When AlPdO2 [R-3m, no. 166] is calculated with DFT-r2SCAN, the net magnetic moment μ is 0.0 μB per atom.
We ran RPA, on RPBE's structures on a (01-12)-oriented Ti3Sc5N8 surface [R-3m, no. 166] and found that its ΔE_ads of CO at the RPA level is -0.31 eV.
When a neutral Pt vacancy in Sc4CoPt3 [Pmmm] (Pt-rich) is calculated with DFT-r2SCAN, the ΔEf is 2.4 eV.
When VTiSiC [P-3m1, no. 164] is calculated with DFT-r2SCAN, the shear modulus is 135 GPa and the E-modulus is 328 GPa.
We ran r2SCAN+rVV10 on AlIn26P27 [F-43m, no. 216] and found that its D_calc is 4.68 g/cm³, its formation energy ΔEcp relative to the most competing phases is 2 meV atom⁻¹ and its cohesive energy per atom is 3.48 eV atom⁻¹.
When GaSr2Si [Amm2, no. 38] is calculated with r2SCAN+rVV10, the B0 is 41 GPa.
When Ta2SrBaO7 [Immm, no. 71] is calculated with DFT-r2SCAN, the shear modulus is 76 GPa and the E-modulus is 191 GPa.
We ran DFT-HSE06 on Ba2Si5N8 [Pmn2_1, no. 31] and found that its theoretical Eg (direct) is 4.16 eV, its D_calc is 4.65 g/cm³ and its formation energy ΔEcp relative to the most competing phases is -18 meV atom⁻¹. In the lab, it shows an optical gap of 3.98 eV (approximate).
When Y8NiAl7O24 [P-1] is calculated with r2SCAN0 (remark: the magnetic order is undecided), the largest atom-resolved magnetic moment is 0.95 Bohr magnetons and the saturation magnetisation μ_0M_s is 0.03 T.
We ran the study of doping limits (r2SCAN, against HSE06's band edges) on Mg3TeO6 [R-3, no. 148] and found that its depth of the n-type pinning level below the bottom of the conduction band is 0.549 eV and its lowest Fermi level attainable by p-type doping, referenced to the VBM is 1.10 eV.
When Ba2MgO3 [Immm] is calculated with DFT-r2SCAN, the D_calc is 5.44 g/cm³, the formation energy ΔEcp relative to the most competing phases is 189 meV atom⁻¹ and the cohesive energy per atom is 5.02 eV atom⁻¹.
We ran DFT-r2SCAN on the (11-3) surface of HfNi3Si2 [C2/m] and found that its r²SCAN adsorption energy E_ads of molecularly adsorbed H2O is -1.15 eV.
When a (31-1)-oriented Zr2Y2N3 surface [C2/m, no. 12] is calculated with DFT-r2SCAN (remark: on (31−1), next to Y and Zr), the r2SCAN dissociative adsorption energy of H2 (adjacent fragments) is -0.96 eV.
When the (110) surface of Y3GaO6 [Cmc21] is calculated with r2SCAN+rVV10, the depth of the conduction band minimum below the vacuum level in semilocal DFT is 1.26 eV and the semi-local DFT ionization potential (IP) is 5.61 eV.
We ran r2SCAN+rVV10 on PdNiSb6 [C2/m, no. 12] and found that its volume is 25 Å^3/atom.
When interstitial C in Pd7Au5 [C2/m] is calculated with DFT-r2SCAN, the Eb of one added C atom is -1.08 eV, the excess volume of the cell with one added C atom over the pristine cell is 8.9 Å3 and the net cell magnetic moment change ΔM for one added C atom is 0.00 Bohr magnetons.